First-principles data

Compound, Symmetry, Theory, Electrical resistivity at 300 K [μΩ·cm], expt.
Sc4AsSe3, Pm-3m, r2SCAN, 30.5, -
TiV2C3, P-3m1, r2SCAN, 49.0, -
Sc4TaN5, "Immm, No. 71", PBEsol, 30.5, -
YRuCu, Imma, r2SCAN, 25.1, -
MoSi2-type Ti2Zn, -, r2SCAN, 45.7, -
Ti3TaC4, Pm-3m, r2SCAN, 14.0, -
Hf4CuSi3, "Pmm2, No. 25", r2SCAN, 30.4, -
LaMgNi2Ge2, P-3m1, r2SCAN, 46.8, -
SmNbB4, P6/mmm, PBEsol, 7.8, -
Y5GaS4, I4/m, r2SCAN, 26.2, -
Nb3Ga2, P4/mbm, r2SCAN, 18.8, -
LaCdGa, "C2/m, No. 12", PBEsol, 64.9, -
Ho2Rh5B4, "Fmmm, No. 69", r2SCAN, 51.8, -
Hf4BN3, "Pm-3m, No. 221", r2SCAN, 21.0, -
Sr2Pd3Bi5, Cmc21, r2SCAN, 178.8, -
SrIn5, "P6/mmm, No. 191", r2SCAN, 42.0, -
Zr2AlN MAX phase, -, r2SCAN, 24.4, -
Er4Ni3Ir, "Pmm2, No. 25", r2SCAN, 31.7, -
Y4Se3, "Cmmm, No. 65", r2SCAN, 68.7, -
ordered TiGe0.75Si0.25, "P21/m, No. 11", r2SCAN, 30.9, -
Ag3Al, "R3, No. 146", r2SCAN, 15.9, Ag3Al (P4332): resistivity 36.4 μΩ cm (298 K)
Sr2Ag5Cd5, "Pmmm, No. 47", r2SCAN, 12.6, -
Sn2Te3, "P-3m1, No. 164", PBEsol, 36.0, -
TiSn2, Fddd, r2SCAN, 70.3, -
La3Pd4Ge4, Immm, PBEsol, 86.4, -
Zr4C3N, R-3m, r2SCAN, 14.1, -
Ti3GeN2, "P63/mmc, No. 194", PBEsol, 36.2, -
Mg2Ga5, "I4/mmm, No. 139", PBEsol, 16.7, -
Nd2Er3Te6, "C2/m, No. 12", r2SCAN, 41.1, -
NdCd6, "P4/mmm, No. 123", PBEsol, 48.7, -
WRu3, "P63/mmc, No. 194", PBEsol, 23.0, -
Mg2RhAl4Ge2, "I4/mmm, No. 139", r2SCAN, 28.7, -